Formula  Space group  System  Theory  Remark  Result
Ti$_4$NbRu$_5$  P4/mmm  (110) surface plane, 4.3 Å slab  BLYP  -  near-Fermi-level density of states (DOS, window half-width ≈ 0.2 eV) 0.684 states/eV per atom
Y$_2$ZrZn$_3$  P$\bar{3}$m1  (10$\bar{1}$0) surface plane, 8.4 Å slab  HISS  -  near-Fermi-level density of states (DOS, window half-width ≈ 0.2 eV) 0.728 states/eV per atom
C54 TiGe$_2$  -  -  GGA-PBEsol  -  near-Fermi-level density of states (DOS, window half-width ≈ 0.2 eV) 0.360 states/eV per atom
Pt4Ag5  I4/mmm  -  TM  -  near-Fermi-level density of states (DOS, window half-width ≈ 0.2 eV) 0.618 states/eV per atom
Y$_4$Au$_3$Zn  P4/mmm  (110) surface plane, 12.6 Å slab  HSE12s  -  near-Fermi-level density of states (DOS, window half-width ≈ 0.2 eV) 0.618 states/eV per atom
NbRh$_8$  I4/mmm  -  HSE12s  -  near-Fermi-level density of states (DOS, window half-width ≈ 0.2 eV) 0.690 states/eV per atom
TaMn  -  thin film exposing the (110) face, thickness of about 13 Å, with substitution of the outermost Mn by Fe  HSE12  -  near-Fermi-level density of states (DOS, window half-width ≈ 0.2 eV) 0.322 states/eV per atom
CaTl$_3$  Pm$\bar{3}$m  (111) surface plane, 16.5 Å slab  HSE  doubtful  near-Fermi-level density of states (DOS, window half-width ≈ 0.2 eV) 0.543 states/eV per atom
CrRu2  P63/mmc  -  r²SCAN  -  near-Fermi-level density of states (DOS, window half-width ≈ 0.2 eV) 0.741 states/eV per atom
Ti$_2$STe$_3$  Pm  -  LDA  -  near-Fermi-level density of states (DOS, window half-width ≈ 0.2 eV) 0.423 states/eV per atom
V$_2$Pd$_3$  Cmcm  -  r²SCAN+rVV10  -  near-Fermi-level density of states (DOS, window half-width ≈ 0.2 eV) 1.241 states/eV per atom
CeCu2Si2(100) surface  I4/mmm, #139  4.0 Å thick film  MS-PBEl  -  near-Fermi-level density of states (DOS, window half-width ≈ 0.2 eV) 1.902 states/eV per atom
LaRuNiAs$_2$  P4/nmm  -  r²SCAN-L  -  near-Fermi-level density of states (DOS, window half-width ≈ 0.2 eV) 0.596 states/eV per atom
Mg$_8$AuAl$_2$  Immm  (001) surface plane, 21.4 Å slab  HSE  -  near-Fermi-level density of states (DOS, window half-width ≈ 0.2 eV) 0.328 states/eV per atom
Rh$_2$In$_2$Sn  P$\bar{3}$m1  (10$\bar{1}$0) surface plane, 3.8 Å slab  HSE  doubtful  near-Fermi-level density of states (DOS, window half-width ≈ 0.2 eV) 0.553 states/eV per atom
FeRhPd  P4/nmm  (110) surface plane, 3.8 Å slab  r²SCAN  doubtful  near-Fermi-level density of states (DOS, window half-width ≈ 0.2 eV) 0.971 states/eV per atom
Zr2Co2Sn  Cmmm  -  GGA-PBEsol  -  near-Fermi-level density of states (DOS, window half-width ≈ 0.2 eV) 0.909 states/eV per atom
Hf$_2$MoSi$_2$  P4/mbm  -  r²SCAN  -  near-Fermi-level density of states (DOS, window half-width ≈ 0.2 eV) 0.291 states/eV per atom
In5As2Sb3  C2/m  -  HSE12s  -  near-Fermi-level density of states (DOS, window half-width ≈ 0.2 eV) 0.460 states/eV per atom
Co$_4$PdAl$_5$  P4/mmm  (101) surface plane, 11.0 Å slab  GGA-PBEsol  -  near-Fermi-level density of states (DOS, window half-width ≈ 0.2 eV) 0.603 states/eV per atom; spin polarization around the Fermi energy -16.46 %; maximum local spin moment 1.343 Bohr magnetons
Ti$_3$Ru  P4/mmm  (110) surface plane, 4.3 Å slab  GGA-PBEsol  -  near-Fermi-level density of states (DOS, window half-width ≈ 0.2 eV) 1.359 states/eV per atom
HfMo$_2$Ga$_2$  P4/mbm  (100) surface plane, 10.3 Å slab  vdW-DF3-opt1  -  near-Fermi-level density of states (DOS, window half-width ≈ 0.2 eV) 0.735 states/eV per atom
TiTaB3  Cmcm  (001) surface, 7.7 Å film  r²SCAN+SOC  -  near-Fermi-level density of states (DOS, window half-width ≈ 0.2 eV) 0.367 states/eV per atom
Ca$_4$Zn$_3$In  I4/mmm  (100) surface plane, 13.0 Å slab  LDA  -  near-Fermi-level density of states (DOS, window half-width ≈ 0.2 eV) 0.696 states/eV per atom